{"formula": "AgCuHgGeTe4", "sg": "I-4", "case": "indium dopant on a germanium site (In_Ge), site fraction 1/4", "xc": "HSE06", "substitution energy [eV]": -0.47}
{"formula": "beta-vanadium pentoxide", "case": "bromine dopant on an oxygen site (Br_O) (site 5 of 5), site fraction 1/20", "xc": "LDA", "remark": "doubtful: it includes the strain energy of another functional's geometry", "substitution energy [eV]": 5.02}
{"formula": "WP2 (tungsten diphosphide)", "sg": "Cmc2_1", "case": "strontium dopant on a tungsten site (Sr_W), site fraction 1/12", "xc": "TM", "remark": "doubtful: it includes the strain energy of another functional's geometry", "substitution energy [eV]": 3.33}
{"formula": "InGaS2Se", "sg": "Cm", "case": "Br substituting for S (next to 1 Ga and 2 In), 1 in 12", "xc": "PBEsol", "substitution energy [eV]": 1.14}
{"formula": "Ca2Au2PSb", "sg": "P3m1", "case": "sulfur dopant on an antimony site (S_Sb), site fraction 1/9", "xc": "r2SCAN", "remark": "doubtful", "substitution energy [eV]": -0.16}
{"formula": "RuAsSe", "sg": "P21", "case": "Bi substituting for As (site 1 of 2), 1 in 12", "xc": "SevenNet-0+D3(BJ) (machine-learned potential)", "substitution energy [eV]": 1.00}
{"formula": "CsCl-type NiMn", "case": "germanium dopant on a manganese site (Ge_Mn), site fraction 1/16", "xc": "r2SCAN", "substitution energy [eV]": 0.35}
{"formula": "Ir2PdSn4 intermetallic", "sg": "R-3m", "case": "lead dopant on a tin site (Pb_Sn) (6-fold site), site fraction 1/16", "xc": "HSE06", "substitution energy [eV]": 0.55}